| crystal | symmetry | system | functional | remark | result |
|---|---|---|---|---|---|
| V_O–N complex near the a-Al2O3/bixbyite In2O3(001) interface | - | 1.9 Å into the amorphous Al2O3 from interface 1 | DFT-HSE06 | one site in one model; this method missed its lab check | isotropic 14N hyperfine parameter at the most spin-polarized atom in charge state +2 31.7 MHz |
| wurtzite GaN with Y on 16.7% of the cation sites | - | (0001) film at -3% biaxial strain, one quasi-random Ga40Y8N48 cell | r²SCAN+rVV10 | - | (Z*_11 + Z*_22)/2 of Ga, mean, with axis 3 along c 2.62 e; mean Z*_∥(Ga), parallel to c 2.78 e; (Z*_11 + Z*_22)/2 of Y, mean, with axis 3 along c 3.31 e; mean Z*_∥(Y), parallel to c 3.44 e; (Z*_11 + Z*_22)/2 of N, mean, with axis 3 along c -2.74 e; mean Z*_∥(N), parallel to c -2.89 e |
| ruthenium metal (Ru) | P63/mmc, No. 194 | freestanding (10-10) thin film (t = 0.7 nm), 6 atomic layers, both faces Ru-terminated and cut 0.78 Å above the next layer, with 8.7 F atoms/nm² adsorbed in an ordered layer on the top face | RPBE on rescaled r²SCAN geometries | this method missed its lab check on elements' work functions | work function Φ averaged over both faces 5.88 eV |
| tetragonal (P42/nmc) phase of Hf0.5Zr0.5O2 doped with Gd on 12.5% of cation sites, with 3.12% of the O sites vacant for charge compensation | - | clamped to the polar phase's (001) plane at 0% biaxial strain, in its own lowest orientation, one quasi-random Hf14Zr14Gd4O62 cell | DFT-PBEsol | not checked against measurements; the tetragonal cell is distorted, and is tetragonal only on average | minimum pseudocubic lattice parameter 5.080 angstrom; second-longest pseudocubic lattice parameter 5.094 angstrom; length of the longest pseudocubic cell edge 5.257 angstrom |